| compound | symmetry | system | method | remark | result |
|---|---|---|---|---|---|
| weberite-type Ag2O7Te2 | - | - | TM | - | DOS near EF (about ±0.4 eV) 0.321 states/eV per atom |
| KNaPH | P3m1 | - | mTASK | - | calculated band-gap energy 4.12 eV |
| IrCoGa2 | Fm-3m | neutral Ir-on-Ga antisite, 32-atom cell, from the pure elements | DFT-PBEsol | - | defect formation enthalpy ΔHf 1.99 eV |
| rhombohedral BaGeNi2 | R-3m, No. 166 | Co on the Ni site, substituted fraction x = 1/16 | DFT-PBEsol | - | DOS near EF (about ±0.4 eV) 0.712 states/eV per atom |
| tetragonal Au5CuSn4 | I4, No. 79 | (110) slab, t_film = 11.8 Å | DFT-PBEsol | - | γ_surf 0.62 J m⁻² |
| hexagonal CMn2Zn | P63/mmc, No. 194 | neutral antisite Mn on the Zn sublattice, 32 atoms/cell | DFT-r2SCAN | - | DOS near EF (about ±0.4 eV) 0.379 states/eV per atom; spin polarisation near the Fermi level -34.16 %; net spin magnetization integrated over the cell 43.29 μ_B |
| Y5ScN6 | C2/m | - | PET-MAD-S 1.6 (machine-learned potential) | - | incompressibility 150 GPa |
| monoclinic Al4Ge2Mg2Rh | C2/m, No. 12 | - | MS-PBEl | - | DOS near EF (about ±0.4 eV) 0.241 states/eV per atom |
| orthorhombic ordered In0.25Ga0.75P0.5As0.5 | Pmm2, No. 25 | neutral P vacancy (next to 2 Ga and 2 In), 32 atoms/cell | DFT-PBEsol | doubtful | highest spin magnetic moment among all atomic sites 0.059 μ_B |
| orthorhombic Al6CoCu3Ni2 | Cmmm, No. 65 | neutral antisite Ni on the Cu sublattice (next to 8 Al, 3 Cu and 3 Ni), 24 atoms/cell | DFT (LDA) | - | DOS near EF (about ±0.4 eV) 0.372 states/eV per atom; net spin magnetization integrated over the cell 0.002 μ_B; highest spin magnetic moment among all atomic sites 0.001 μ_B; spin polarisation near the Fermi level -2.02 % |
| monoclinic GaNbO4 | C2/m, No. 12 | Se on the O site (site 1 of 4), substituted fraction x = 1/24 | optB86b-vdW | doubtful: it includes the strain energy of another functional's geometry | energy of substitution 5.16 eV |
| orthorhombic ordered GeSe0.5Te0.5 | Pmc21, No. 26 | atomically thin sheet, layer count 2 | GW (G0W0@r2SCAN) | doubtful: the cells may differ in a second way, such as a distortion that only some of them made, so their differences needn't come from the stated change | calculated direct band gap 0.960 eV |